Computed values

When a vanadium-for-Ag substitution in BaAgTeF (space group #129) is calculated with r²SCAN+rVV10 with HSE06 band edges, the unpaired electron number in the q = +2 state is 2, the unpaired electron number in the q = +1 state is 3, the unpaired electron number in the q = 0 state is 4 and the unpaired electron number in the q = -1 state is 5.